According to PBEsol with spin–orbit coupling, C1 N1 Sc4 Sn2 (space group P-3m1) has an energy of the highest-frequency phonon mode of 74 meV.
At the r²SCAN level, HfZn2Sn (space group P4/mmm) shows an energy of the highest-frequency phonon mode of 26 meV.